Computed values

Compound  Symmetry  System  Theory  Remark  Isotropic HFCC of magnesium-25 [MHz]  ²⁵Mg axial hyperfine parameter b (A∥ = a + 2b) [MHz]
MgO (magnesium monoxide)  Fm-3m  Ga_Mg–H_i center, charge -1, spin 1/2, about C3v symmetry, nucleus: Mg with 1 H at 1.84 Å and 6 O at 2.11 to 2.25 Å, 2.88 Å from the atom with the most spin, mean of 3 alike  DD-PBE0 on HSE06 geometries  this charge is never the stable one; the isotropic part lacks core polarization  -1.72  -0.38